[r²SCAN + T-matrix] rhombohedral ZnInGaO4 [R3m, #160], Si_Ga defect, modeled as ordered, charge state q = +1 (remark: not checked against measurements; the defect's scattering is probably a little low; a charged defect's resonance can depend on the cell's size; the real, disordered material conducts heat much less well): lowest resonant phonon-scattering frequency (sharp or broad, from the scattering phase shifts) = 5.4 THz
[HSE06 ΔSCF on r²SCAN+rVV10 geometries] β-Si3N4 (0001) with surface densities of 6.0 nm⁻² for NH2 and 6.0 nm⁻² for NH, C atom (in a molecule with no bond to the surface; bonded to O and 3 C; C-O 1.42 Å, C-C 1.53 Å) of intact adsorbed Hf(OtBu)4, at a coverage of 0.67/nm² (remark: its lab check passed, but had no case like this): core-level C 1s binding energy (from the vacuum level of the adsorbate-free surface, calibrated to one measured line) = 291.77 eV
[RPBE on r²SCAN geometries] cubic InP [F-43m, #216], primary knock-on phosphorus atom, PKA coordinated by 4 In, 144-atom supercell, 0 K, recoil about 3° off [110] and 33° from the direction to a bonded neighbor, impact parameter 0.2 Å with the P atom 4.2 Å ahead, single trajectory, PKA energy 17.2 eV (remark: not checked against measurements): energy stored in the relaxed damage = 4.70 eV
[DFT-HSE06] m-HfO2, (Y_Hf + Sn_Hf) complex, charge 0, spin 1/2, about C1 symmetry, nucleus: Sn with 6 O at 2.00 to 2.13 Å, part of the defect, 2.71 Å from the atom with the most spin (remark: the isotropic part lacks core polarization): isotropic ¹¹⁹Sn hyperfine coupling a = 98.8 MHz, axial ¹¹⁹Sn hyperfine coupling b (A∥ = a + 2b) = 6.04 MHz
[rev-vdW-DF2] HCO adsorbed on Mo(110) precovered with 2.3 (EtCp) per nm², 1.75 nm² cell (remark: this method missed its lab check on clean surfaces): formation energy (against CH4(g), H2O(g) and H2(g)) = 0.37 eV
[DFT-r2SCAN] Si [Fd-3m], V on Si's site at the intrinsic stacking fault on (111), charge +1 (remark: the charge may not stay on the guest; the cell has no gap, so the charge may not stay on the guest): magnetic moment of V (on the site nearest the fault plane) = 1.32 μB, magnetic moment of V (far from the fault) = 1.20 μB
[DLPNO-CCSD(T)/CBS//B3LYP-D4 plus ωB97M-V/SMD solvation] the aqueous reaction HCl + Sc(OH)2(NHScCl2(H2O))(H2O) → Sc(OH)2(NH2)(H2O) + ScCl3(H2O), undissociated molecules at 1 mol/L in pure water, no explicit solvent (remark: checked against only a few measurements): Gibbs energy of reaction at 25 °C = -90.7 kJ/mol
[r²SCAN+rVV10] GaEt3 adsorbed on bare rutile TiO2(110), molecular adsorption, coverage 0.87 nm⁻² (remark: not checked against measurements; depends on the slab's thickness; at best metastable, as a reacted form is lower in r2SCAN+rVV10): adsorption energy (negative if bound) = -1.37 eV
[r²SCAN+rVV10] hydrogen-passivated (2×1) reconstruction of the germanium (001) surface, outside the reaction site, reaction I* + H* → HI(g) (recombinative desorption) at neighbouring atoms of two dimers in one row (Ge-I and Ge-H), 2.56 nm² supercell: zero-point correction to the reaction energy (to the separated products) = -0.09 eV
[r²SCAN+rVV10] bilayer of GaSe-type GaInS2 (S-Ga-In-S from the bottom) in AbbA CaaC stacking, stacking written from the bottom layer up, anion sites capitalized (remark: not checked against measurements): energy relative to AbbA BccB stacking = 3.12 meV per unit cell, electrostatic potential step (vacuum above minus below) = -788.0 mV, electron transfer from the lower layer to the upper = -0.91 ×10¹² cm⁻²
[DFT-r2SCAN] amorphous oxide of Ga and Zn in the atomic ratio 1:1, 36 Ga atoms, sample 6, generated by quenching, no defect introduced (remark: not checked against measurements; a learned potential made the glass): mean initial-state Ga 1s binding-energy shift (of the 32 bonded to 4 O, relative to the mean of all) = 0.02 eV, mean initial-state Ga 1s binding-energy shift (of the 4 bonded to 5 O, relative to the mean of all) = -0.18 eV
[RPBE//rev-vdW-DF2] reaction PtO(MeCp)* → Pt(MeCp)* + O* on Pt(111) (remark: an adsorbate's ring lies on the surface, and has nearly left its metal): activation barrier from the adsorbed reactant = 0.12 eV
[DFT-r2SCAN] rhombohedral Pb2ZrTiO6 [R3m, #160], Nb_Pb defect, 3a site, CN = 9 (O), d_avg = 2.77 Å (remark: the spin is unsure): unpaired electrons (charge -1) = 0.0
[r²SCAN ΔSCF on r²SCAN+rVV10 geometries] bare wurtzite ZnO(10-10), surface O atom (bonded to H and 3 Zn; level with the adsorbate-free surface's top heavy atom) beside reacted hexafluoroacetylacetone (enol) (split into C5HF6O2 (on Zn) and H (on O)), coverage 0.75 per nm² (remark: its lab check passed, but had no case like this; other products may be lower): core-level O 1s binding energy (from the vacuum level of the adsorbate-free surface, calibrated to one measured line) = 537.71 eV, core-level O 1s binding-energy shift (relative to the substrate's own line) = 2.25 eV, initial-state part of the O 1s shift (relative to the substrate's own line) = 1.14 eV, final-state (screening) part of the O 1s shift (relative to the substrate's own line) = 1.11 eV
[DFT-r2SCAN] AlSb (space group F-43m) doped with 2.7×10²⁰ cm⁻³ Te occupying 1.56% of the Sb sublattice, without spin-orbit coupling, r2SCAN+rVV10 cell size and shape kept as before doping, periodically spaced neutral dopants (remark: the same calculation in HSE06 missed its lab check): computed change in the band gap (undoped host with as many electrons in jellium) = -0.004 eV, optical effective mass (undoped host with as many electrons in jellium) = 0.390 m_e, unscreened plasma energy (undoped host with as many electrons in jellium) = 0.973 eV
[TASK] a Si vacancy near the interface of SiO2 on relaxed Si0.75Ge0.25(001), 3.8 Å into the Si0.75Ge0.25 from interface 1, at a site bonded to 1 Ge + 3 Si (remark: one site in one model; one charge is only metastable; includes a wider rearrangement of the stack; the defect moves or rebonds away from this site; not converged with the cell's size; the same calculation in HSE06 missed its lab check): transition level above valence band of Si0.75Ge0.25 (0/-1) = 0.96 eV
[harmonic transition-state theory on RPBE//rev-vdW-DF2] elementary step Al(CH3)2Cl* → Al(CH3)Cl* + CH3* over the Al/Ir termination of IrAl(110) after deposition of 3.9 Al atoms per nm², supercell area of 1.02 nm² (remark: the saddle is mainly another motion than the bond's breaking; may be too fast, as any rise to the separated fragments isn't counted; further bonds break past the saddle): log10 of the reaction probability per collision from the gas (300 °C) = -0.1
[r²SCAN+rVV10 on rev-vdW-DF2 geometries] bare Cu(110), ordered monolayer of the phosphonic acid C4H11O3P (R-PO(OH)2 → RPO3H* + ½ H2, R = butyl), 3.72 molecules per nm², 1 per cell (remark: not checked against measurements; a thicker slab binds a little more weakly): reaction energy per molecule (from the uncoated surface and the gas, negative if favourable) = -2.61 eV
[HISS] interstitial O near the interface of SiO2 on the polar faces of 4H-SiC, 0.3 Å into the 4H-SiC from interface 1, the Si face, (0001), of 4H-SiC against SiO2, bonded to 1 C + 1 Si at charge 0, bonded to 2 Si at charge -2, Fermi level at the VBM of 4H-SiC, against O2 molecules (remark: one site in one model; the defect moves or rebonds away from this site; its depth differs with its charge; not checked against measurements): formation energy (charge -2) = 4.73 eV
[RPBE] intact Al–O bond near the amorphous Al2O3/amorphous SiO2 interface, 0.1 Å into the amorphous Al2O3 from interface 2, total charge 0, reaction: Al-O + H2 → Al-H + H-O (remark: one path at one site in one model; the bonds that change differ from those named; not checked against measurements): reaction energy (final less initial state) = 0.60 eV
[rev-vdW-DF2] bare Ir(111) surface, ordered monolayer of the phosphonic acid C18H39O3P (R-PO(OH)2 → RPO3H* + ½ H2, R = octadecyl), areal density 3.93 nm⁻², 1-molecule supercell: number of gauche bonds in the tails = 0 per cell, mean number of bonds to the surface = 2 per molecule, mean bond length from the molecule's O to the surface's Ir = 2.17 Å
[LAK on r²SCAN geometries] amorphous oxide of Ga and Zn in the atomic ratio 1:5, O atom (bonded to 5 Zn at 1.92 to 2.47 Å), sample 6, generated by quenching, no defect introduced (remark: such values missed their lab check; a learned potential made the glass; the sign means little, as η is near 1): quadrupole coupling C_Q of ¹⁷O = 3.40 MHz
[r²SCAN ΔSCF on r²SCAN+rVV10 geometries] buckled-dimer Si0.5Ge0.5(100)p(2×2) surface without adsorbates, F atom (in F3S; bonded to S; F-S 1.60 Å) of reacted SF6 (split into F3S (on Ge), F (on Ge) and 2 × F (on Si)), at a coverage of 0.82/nm² (remark: not checked against measurements; one random arrangement of the alloy; other products may be lower; less sure, as electrons probably drifted into a level that the hole pulls down): core-level F 1s binding-energy shift (relative to F bonded to S in gaseous SF6) = -3.83 eV, final-state (screening) part of the F 1s shift (relative to F bonded to S in gaseous SF6) = -3.05 eV
[r²SCAN+rVV10] a shorted capacitor of wurtzite Al0.67Sc0.33N (0001) between Ti-ended TiN(111) electrodes, 8 cation planes thick, ordered alloy with zigzag chains of the rarer cation, rock-salt TiN strained to fit the film, abrupt single-domain model, with Al in place of all the outermost cations at its top interface, polarized toward the top interface, planes counted from the interface that the polarization points away from (remark: not checked against measurements; the electrode is strained by up to 5.6%): mean cation Bader charge in cation plane 7 = 2.22 e, mean cation Bader charge in cation plane 8 = 1.79 e